CuAu-I Ga₀.₅Al₀.₅As, Se substituting for As, alloy with an ordered atomic arrangement / r2SCAN meta-GGA / Bader charge of the Se atom in charge state +1 -1.23 e